Computed values

Crystal; Functional; Remark; Reaction energy (each species adsorbed separately) [eV]
Cl-transfer step from adsorbed RuCl2 to the Ru(0001) surface, RuCl2* → RuCl* + Cl*; RPBE//rev-vdW-DF2; this method puts whole depositions too far uphill; -0.48